First-principles data

With HSE06 on r2SCAN geometries, we obtain for an O atom (bonded to 3 In and 1 Zn; 3.79 Å from the defect) at interstitial H (charge -1; as H on metal; nearest metals Ga at 1.6 Å, Zn at 1.8 Å, Ga at 2.9 Å, In at 3.0 Å and Ga at 3.2 Å) in amorphous InGaZnO₄ (remark: such values missed their lab check; a learned potential made the glass; usually not the lowest form at this charge) a nuclear quadrupole coupling constant C_Q of ¹⁷O of -3.56 MHz.